Calculated properties

Q: What does GGA-PBEsol give for Ti₂Rh₆B (titanium rhodium boride) in Fm3̄m, #225 (structure optimized with r2SCAN)?
A: The product ρλ of resistivity and mean free path (constant mean free path) is 10.9 ×10⁻¹⁶ Ω m².

Q: What does LAK give for L21 ScNi₂Ga (remark: not checked against measurements)?
A: The product ρλ of resistivity and mean free path (constant mean free path) is 8.79 ×10⁻¹⁶ Ω m².

Task: estimate the r²SCAN + spin-orbit coupling result for C15 HfW2 in Fd-3m (r2SCAN structure).
Answer: product ρλ of resistivity and mean free path (constant mean free path) 15.7 ×10⁻¹⁶ Ω m²

Task: estimate the LAK result for LaSn2 in Cmmm (r2SCAN structure, axes a < c < b).
Answer: product ρλ of resistivity and mean free path (constant mean free path, along a) 15.3 ×10⁻¹⁶ Ω m², product ρλ of resistivity and mean free path (constant mean free path, along b) 28.3 ×10⁻¹⁶ Ω m², product ρλ of resistivity and mean free path (constant mean free path, along c) 19.8 ×10⁻¹⁶ Ω m² and product ρλ of resistivity and mean free path (constant mean free path, from the conductivity's mean over directions) 19.9 ×10⁻¹⁶ Ω m²

Q: What does TASK give for SnP (tin phosphide) in I4mm, #107 (remark: not checked against measurements)?
A: The product ρλ of resistivity and mean free path (constant mean free path, along a) is 9.03 ×10⁻¹⁶ Ω m², the product ρλ of resistivity and mean free path (constant mean free path, along c) is 75.5 ×10⁻¹⁶ Ω m² and the product ρλ of resistivity and mean free path (constant mean free path, averaged over directions) is 12.8 ×10⁻¹⁶ Ω m².

Q: What does LAK give for SrNi2P4 in Fddd (r2SCAN structure, axes a < b < c)?
A: The product ρλ of resistivity and mean free path (constant mean free path, along a) is 28.4 ×10⁻¹⁶ Ω m², the product ρλ of resistivity and mean free path (constant mean free path, along b) is 18.4 ×10⁻¹⁶ Ω m², the product ρλ of resistivity and mean free path (constant mean free path, along c) is 35.3 ×10⁻¹⁶ Ω m² and the product ρλ of resistivity and mean free path (constant mean free path, from the conductivity's mean over directions) is 25.4 ×10⁻¹⁶ Ω m².

Task: estimate the r²SCAN result for the Li-Hg compound LiHg₃ in P6₃/mmc, #194 (structure optimized with r2SCAN).
Answer: product ρλ of resistivity and mean free path (constant mean free path, along a) 15.4 ×10⁻¹⁶ Ω m², product ρλ of resistivity and mean free path (constant mean free path, along c) 10.4 ×10⁻¹⁶ Ω m² and product ρλ of resistivity and mean free path (constant mean free path, from the conductivity's mean over directions) 13.3 ×10⁻¹⁶ Ω m²

Q: What does HSE give for the La-Mg-Cu compound LaMg₂Cu₉ in P6₃/mmc, #194 (structure optimized with r2SCAN)?
A: The product ρλ of resistivity and mean free path (constant mean free path, along a) is 21.4 ×10⁻¹⁶ Ω m², the product ρλ of resistivity and mean free path (constant mean free path, along c) is 16.0 ×10⁻¹⁶ Ω m² and the product ρλ of resistivity and mean free path (constant mean free path, from the conductivity's mean over directions) is 19.3 ×10⁻¹⁶ Ω m².

Task: estimate the LAK result for purple plague (AuAl2) in Fm-3m (r2SCAN structure).
Answer: product ρλ of resistivity and mean free path (constant mean free path) 10.2 ×10⁻¹⁶ Ω m²

Task: estimate the HSE result for Zr5Rh2In4 in Pbam (r2SCAN structure, axes c < a < b).
Answer: product ρλ of resistivity and mean free path (constant mean free path, along a) 89.8 ×10⁻¹⁶ Ω m², product ρλ of resistivity and mean free path (constant mean free path, along b) 209 ×10⁻¹⁶ Ω m², product ρλ of resistivity and mean free path (constant mean free path, along c) 15.0 ×10⁻¹⁶ Ω m² and product ρλ of resistivity and mean free path (constant mean free path, from the conductivity's mean over directions) 36.4 ×10⁻¹⁶ Ω m²

Task: estimate the LAK result for ZrNi₄P₂ (zirconium nickel phosphide) in P4₂/mnm, #136 (structure optimized with r2SCAN).
Answer: product ρλ of resistivity and mean free path (constant mean free path, along a) 12.8 ×10⁻¹⁶ Ω m², product ρλ of resistivity and mean free path (constant mean free path, along c) 10.7 ×10⁻¹⁶ Ω m² and product ρλ of resistivity and mean free path (constant mean free path, from the conductivity's mean over directions) 12.0 ×10⁻¹⁶ Ω m²

Task: estimate the HSE result for NiSb2 in Pnnm (r2SCAN structure, axes c < a < b).
Answer: product ρλ of resistivity and mean free path (constant mean free path, along a) 14.8 ×10⁻¹⁶ Ω m², product ρλ of resistivity and mean free path (constant mean free path, along b) 17.0 ×10⁻¹⁶ Ω m², product ρλ of resistivity and mean free path (constant mean free path, along c) 13.1 ×10⁻¹⁶ Ω m² and product ρλ of resistivity and mean free path (constant mean free path, from the conductivity's mean over directions) 14.8 ×10⁻¹⁶ Ω m²